compound, space group, system, theory, remark, result
cubic ZnAgAuHf, "F-43m, #216", fixed HfAuCuZn cell, r²SCAN, without LO-TO splitting, top zone-centre optical mode 167 cm⁻¹
tetragonal GaCdZnNaO4, "I-4, #82", -, PBEsol+U, -, isotropic aggregate VP 5.065 km/s; polycrystalline transverse sound velocity 2.311 km/s; Debye characteristic temperature from elastic data 327.1 K
AgAlSnS4, I-4, -, WC, -, theoretical electronic band gap 1.51 eV
monoclinic NbMg4PN6, "Cm, #8", fixed Mg4AsPN6 cell, GGA-PBEsol, -, static dielectric constant ε0 10.0